{"compound": "niggliite (SnPt)", "system": "Sn-site Au, 1/16 substitution", "method": "r²SCAN", "substitution energy [eV]": 1.15}
{"compound": "TaGe2", "space_group": "P3212", "system": "Ge-site Ni, 1/18 substitution", "method": "HSE06", "substitution energy [eV]": 0.12}
{"compound": "TiW2Si2C5", "space_group": "R3m", "system": "Si-site Ge (site 2 of 2), 1/8 substitution", "method": "PBEsol", "substitution energy [eV]": 1.20}
{"compound": "TaHfB4", "space_group": "P6/mmm", "system": "Hf-site Sc, 1/4 substitution", "method": "r²SCAN", "substitution energy [eV]": -0.58}
{"compound": "perovskite SnCaO3", "system": "Ca-site Na, 1/8 substitution", "method": "PBEsol", "substitution energy [eV]": 5.16}
{"compound": "MoMg3N4", "space_group": "Pmn21", "system": "Mg-site Ag (site 1 of 2), 1/12 substitution", "method": "PBEsol", "substitution energy [eV]": 4.62}
{"compound": "NiRb2Br4Cl2", "space_group": "I4/mmm", "system": "Ni-site Co, 1/4 substitution", "method": "r2SCAN+rVV10", "substitution energy [eV]": 0.01}
{"compound": "Ga2AlBAs4", "space_group": "Cm", "system": "S substituting for As (site 1 of 4), 1 in 36", "method": "r²SCAN", "remark": "doubtful", "substitution energy [eV]": -0.04}